Calculated properties

H at an interstitial site of a-InGaSnZnO (In:Ga:Sn:Zn = 2:1:1:2), mean over samples by HISS + transition-state theory with r2SCAN prefactors (remark: a learned potential made the glass; the activation energy is too high, to judge by measurements on In-Ga-Zn oxides) -> base-10 logarithm of the defect diffusivity in cm²/s at 100 °C, Fermi energy at the conduction band edge, with trapping at charge -1 -20.3, base-10 logarithm of the defect diffusivity in cm²/s at 200 °C, Fermi energy at the conduction band edge, with trapping at charge -1 -16.2, base-10 logarithm of the defect diffusivity in cm²/s at 300 °C, Fermi energy at the conduction band edge, with trapping at charge -1 -13.5, base-10 logarithm of the defect diffusivity in cm²/s at 400 °C, Fermi energy at the conduction band edge, with trapping at charge -1 -11.7
H interstitial in low-density amorphous InGaZnO$_{4}$ (5.53 g/cm³), simulation cell of 168 atoms, sample ID 6 by HISS + transition-state theory with r2SCAN prefactors (remark: a learned potential made the glass; the activation energy is too high, to judge by measurements) -> log10 D (cm²/s) at 100 °C, q = +1 -20.0
interstitial H in amorphous In-Zn oxide (In:Zn = 1:2), 156-atom sample no. 7 by HSE06 + transition-state theory with r2SCAN prefactors (remark: a learned potential made the glass; the activation energy is too high, to judge by measurements; corrected for the glass's own relaxation) -> log10 D (cm²/s) at 100 °C, q = +1 -15.4, log10 D (cm²/s) at 200 °C, q = +1 -12.5, log10 D (cm²/s) at 300 °C, q = +1 -10.6, log10 D (cm²/s) at 400 °C, q = +1 -9.2
hydrogen interstitial (H_i) in amorphous Sn-Zn oxide with Sn:Zn = 1:1, simulation cell of 155 atoms, sample ID 4 by HSE06 + transition-state theory with r2SCAN prefactors (remark: a learned potential made the glass; the activation energy is too high, to judge by measurements on In-Ga-Zn oxides) -> log10 D (cm²/s) at 100 °C, q = +1 -17.9, log10 D (cm²/s) at 200 °C, q = +1 -14.5, log10 D (cm²/s) at 300 °C, q = +1 -12.3, log10 D (cm²/s) at 400 °C, q = +1 -10.8
hydrogen interstitial (H_i) in amorphous In-Ga oxide with In:Ga = 1:2, simulation cell of 180 atoms, sample ID 2 by DD-PBE0 + transition-state theory with r2SCAN prefactors (remark: a learned potential made the glass; the activation energy is too high, to judge by measurements) -> base-10 logarithm of the defect diffusivity in cm²/s at 100 °C, Fermi energy at the conduction band edge, with trapping at charge -1 -19.7, base-10 logarithm of the defect diffusivity in cm²/s at 200 °C, Fermi energy at the conduction band edge, with trapping at charge -1 -15.7, base-10 logarithm of the defect diffusivity in cm²/s at 300 °C, Fermi energy at the conduction band edge, with trapping at charge -1 -13.1, base-10 logarithm of the defect diffusivity in cm²/s at 400 °C, Fermi energy at the conduction band edge, with trapping at charge -1 -11.3
H interstitial in amorphous In-W-Zn-O (In:W:Zn = 3:1:2), simulation cell of 155 atoms, sample ID 6 by r2SCAN + transition-state theory (remark: a learned potential made the glass; the activation energy is too high, to judge by measurements on In-Ga-Zn oxides) -> log10 D (cm²/s) at 100 °C, q = +1 -17.8, log10 D (cm²/s) at 200 °C, q = +1 -14.3, log10 D (cm²/s) at 300 °C, q = +1 -12.1, log10 D (cm²/s) at 400 °C, q = +1 -10.5
oxygen vacancy (V_O) in amorphous indium gallium zinc oxide with In:Ga:Zn = 3:1:2, simulation cell of 168 atoms, sample ID 3 by r2SCAN + transition-state theory (remark: a learned potential made the glass; not checked against measurements; corrected for the glass's own relaxation) -> base-10 logarithm of the defect diffusivity in cm²/s at 300 °C, Fermi energy at the conduction band edge, with trapping at charge 0 -12.8
interstitial H in amorphous In-Ga-Sn oxide (In:Ga:Sn = 4:1:1), 155-atom sample no. 1 by HSE06 + transition-state theory with r2SCAN prefactors (remark: a learned potential made the glass; the activation energy is too high, to judge by measurements on In-Ga-Zn oxides) -> log10 D (cm²/s) at 100 °C, q = +1 -18.4, log10 D (cm²/s) at 200 °C, q = +1 -14.8, log10 D (cm²/s) at 300 °C, q = +1 -12.6, log10 D (cm²/s) at 400 °C, q = +1 -11.0
H interstitial in amorphous In-Ga-Zn-O (In:Ga:Zn = 1:1:4), mean over samples by r2SCAN + transition-state theory (remark: a learned potential made the glass; the activation energy is too high, to judge by measurements) -> log10 D (cm²/s) at 100 °C, q = +1 -15.7, log10 D (cm²/s) at 200 °C, q = +1 -12.7, log10 D (cm²/s) at 300 °C, q = +1 -10.7
interstitial H in amorphous In-Ga-Mg oxide (In:Ga:Mg = 1:1:1), mean over samples by HSE06 (relaxed in HSE06) + transition-state theory with r2SCAN prefactors (remark: a learned potential made the glass; the activation energy is too high, to judge by measurements on In-Ga-Zn oxides) -> log10 D (cm²/s) at 100 °C, q = +1 -19.8, log10 D (cm²/s) at 200 °C, q = +1 -15.8, log10 D (cm²/s) at 300 °C, q = +1 -13.2, log10 D (cm²/s) at 400 °C, q = +1 -11.4
hydrogen interstitial (H_i) in amorphous Ga-Zn oxide with Ga:Zn = 1:2, simulation cell of 156 atoms, sample ID 1 by HSE06 + transition-state theory with r2SCAN prefactors (remark: a learned potential made the glass; the activation energy is too high, to judge by measurements) -> base-10 logarithm of the defect diffusivity in cm²/s at 100 °C, Fermi energy at the conduction band edge, with trapping at charge -1 -17.1, base-10 logarithm of the defect diffusivity in cm²/s at 200 °C, Fermi energy at the conduction band edge, with trapping at charge -1 -13.8, base-10 logarithm of the defect diffusivity in cm²/s at 300 °C, Fermi energy at the conduction band edge, with trapping at charge -1 -11.7, base-10 logarithm of the defect diffusivity in cm²/s at 400 °C, Fermi energy at the conduction band edge, with trapping at charge -1 -10.2
hydrogen interstitial (H_i) in amorphous In-W oxide with In:W = 5:1, simulation cell of 165 atoms, sample ID 3 by r2SCAN + transition-state theory (remark: a learned potential made the glass; the activation energy is too high, to judge by measurements on In-Ga-Zn oxides) -> log10 D (cm²/s) at 100 °C, q = +1 -17.0, log10 D (cm²/s) at 200 °C, q = +1 -13.8, log10 D (cm²/s) at 300 °C, q = +1 -11.7, log10 D (cm²/s) at 400 °C, q = +1 -10.2
oxygen vacancy (V_O) in amorphous indium gallium zinc oxide with In:Ga:Zn = 10:1:1, simulation cell of 177 atoms, sample ID 1 by HSE06 (relaxed in HSE06) + transition-state theory with r2SCAN prefactors (remark: a learned potential made the glass; not checked against measurements; the highest saddle's energy is only estimated; a lower path may be missing) -> log10 D (cm²/s) at 100 °C, q = +2 -24.3, log10 D (cm²/s) at 200 °C, q = +2 -19.2, log10 D (cm²/s) at 300 °C, q = +2 -15.8, log10 D (cm²/s) at 400 °C, q = +2 -13.5
interstitial H in amorphous In-Ga-Zn oxide (In:Ga:Zn = 1:1:2), 162-atom sample no. 3 by HSE06 (relaxed in HSE06) + transition-state theory with r2SCAN prefactors (remark: a learned potential made the glass; the activation energy is too high, to judge by measurements) -> log10 D (cm²/s) at 100 °C, q = +1 -14.1, log10 D (cm²/s) at 200 °C, q = +1 -11.5, log10 D (cm²/s) at 300 °C, q = +1 -9.8, log10 D (cm²/s) at 400 °C, q = +1 -8.6
interstitial H in amorphous In-Si-Zn oxide (In:Si:Zn = 3:1:2), 145-atom sample no. 6 by DD-PBE0 + transition-state theory with r2SCAN prefactors (remark: a learned potential made the glass; the activation energy is too high, to judge by measurements on In-Ga-Zn oxides) -> log10 D (cm²/s) at 100 °C, q = +1 -16.5, log10 D (cm²/s) at 200 °C, q = +1 -13.4, log10 D (cm²/s) at 300 °C, q = +1 -11.4, log10 D (cm²/s) at 400 °C, q = +1 -10.1
H interstitial in amorphous In-Sn-Zn-O (In:Sn:Zn = 1:1:1), simulation cell of 150 atoms, sample ID 3 by r2SCAN + transition-state theory (remark: a learned potential made the glass; the activation energy is too high, to judge by measurements on In-Ga-Zn oxides) -> log10 D (cm²/s) at 100 °C, q = +1 -15.9, log10 D (cm²/s) at 200 °C, q = +1 -13.2, log10 D (cm²/s) at 300 °C, q = +1 -11.5, log10 D (cm²/s) at 400 °C, q = +1 -10.2
interstitial H in amorphous In-Ga-Zn oxide (In:Ga:Zn = 1:4:1), 174-atom sample no. 5 by HISS + transition-state theory with r2SCAN prefactors (remark: a learned potential made the glass; the activation energy is too high, to judge by measurements) -> base-10 logarithm of the defect diffusivity in cm²/s at 300 °C, Fermi energy at the conduction band edge, with trapping at charge -1 -14.1
interstitial H in amorphous Sn-Zn oxide (Sn:Zn = 1:2), 154-atom sample no. 4 by r2SCAN + transition-state theory (remark: a learned potential made the glass; the activation energy is too high, to judge by measurements on In-Ga-Zn oxides) -> log10 D (cm²/s) at 100 °C, q = +1 -15.8, log10 D (cm²/s) at 200 °C, q = +1 -12.9, log10 D (cm²/s) at 300 °C, q = +1 -11.0, log10 D (cm²/s) at 400 °C, q = +1 -9.7
H interstitial in amorphous In-Ga-Zn-O (In:Ga:Zn = 1:2:1), simulation cell of 171 atoms, sample ID 6 by DD-PBE0 + transition-state theory with r2SCAN prefactors (remark: a learned potential made the glass; the activation energy is too high, to judge by measurements) -> base-10 logarithm of the defect diffusivity in cm²/s at 200 °C, Fermi energy at the conduction band edge, with trapping at charge -1 -11.8
hydrogen interstitial (H_i) in amorphous In-Ga oxide with In:Ga = 1:1, simulation cell of 180 atoms, sample ID 8 by HSE06 + transition-state theory with r2SCAN prefactors (remark: a learned potential made the glass; the activation energy is too high, to judge by measurements) -> log10 D (cm²/s) at 100 °C, q = +1 -20.9
an O vacancy in amorphous In-Ga-Zn oxide (In:Ga:Zn = 3:1:1), mean over samples by HISS + transition-state theory with r2SCAN prefactors (remark: a learned potential made the glass; not checked against measurements) -> base-10 logarithm of the defect diffusivity in cm²/s at 100 °C, Fermi energy at the conduction band edge, with trapping at charge 0 -22.5
interstitial H in amorphous In-Ga-Zn oxide (In:Ga:Zn = 2:3:1), 174-atom sample no. 5 by r2SCAN + transition-state theory (remark: a learned potential made the glass; the activation energy is too high, to judge by measurements) -> log10 D (cm²/s) at 100 °C, q = +1 -21.7, log10 D (cm²/s) at 200 °C, q = +1 -17.4
interstitial H in amorphous In-Ga-Zn oxide (In:Ga:Zn = 2:2:1), 168-atom sample no. 4 by HISS + transition-state theory with r2SCAN prefactors (remark: a learned potential made the glass; the activation energy is too high, to judge by measurements) -> base-10 logarithm of the defect diffusivity in cm²/s at 100 °C, Fermi energy at the conduction band edge, with trapping at charge -1 -23.6, base-10 logarithm of the defect diffusivity in cm²/s at 200 °C, Fermi energy at the conduction band edge, with trapping at charge -1 -19.1
interstitial H in amorphous In-Hf oxide (In:Hf = 5:1), 155-atom sample no. 2 by HSE06 + transition-state theory with r2SCAN prefactors (remark: a learned potential made the glass; the activation energy is too high, to judge by measurements on In-Ga-Zn oxides) -> log10 D (cm²/s) at 100 °C, q = +1 -16.6, log10 D (cm²/s) at 200 °C, q = +1 -13.4, log10 D (cm²/s) at 300 °C, q = +1 -11.3, log10 D (cm²/s) at 400 °C, q = +1 -9.8
O-site vacancy in the amorphous phase of Ga$_{2}$O$_{3}$, simulation cell of 180 atoms, sample ID 4 by HISS + transition-state theory with r2SCAN prefactors (remark: a learned potential made the glass; not checked against measurements; corrected for the glass's own relaxation; a lower path may be missing) -> base-10 logarithm of the defect diffusivity in cm²/s at 100 °C, Fermi energy at the conduction band edge, with trapping at charge 0 -38.1, base-10 logarithm of the defect diffusivity in cm²/s at 200 °C, Fermi energy at the conduction band edge, with trapping at charge 0 -30.2, base-10 logarithm of the defect diffusivity in cm²/s at 300 °C, Fermi energy at the conduction band edge, with trapping at charge 0 -25.0, base-10 logarithm of the defect diffusivity in cm²/s at 400 °C, Fermi energy at the conduction band edge, with trapping at charge 0 -21.4
an O vacancy in amorphous Ga-Zn oxide (Ga:Zn = 2:1), 168-atom sample no. 7 by HISS + transition-state theory with r2SCAN prefactors (remark: a learned potential made the glass; not checked against measurements; corrected for the glass's own relaxation) -> base-10 logarithm of the defect diffusivity in cm²/s at 100 °C, Fermi energy at the conduction band edge, with trapping at charge 0 -36.3, base-10 logarithm of the defect diffusivity in cm²/s at 200 °C, Fermi energy at the conduction band edge, with trapping at charge 0 -29.0, base-10 logarithm of the defect diffusivity in cm²/s at 300 °C, Fermi energy at the conduction band edge, with trapping at charge 0 -24.2, base-10 logarithm of the defect diffusivity in cm²/s at 400 °C, Fermi energy at the conduction band edge, with trapping at charge 0 -20.8
H interstitial in amorphous In-Ga-Zn-O (In:Ga:Zn = 1:3:2), simulation cell of 168 atoms, sample ID 3 by HSE06 (relaxed in HSE06) + transition-state theory with r2SCAN prefactors (remark: a learned potential made the glass; the activation energy is too high, to judge by measurements) -> log10 D (cm²/s) at 100 °C, q = +1 -23.2, log10 D (cm²/s) at 200 °C, q = +1 -18.8, log10 D (cm²/s) at 300 °C, q = +1 -15.9, log10 D (cm²/s) at 400 °C, q = +1 -13.8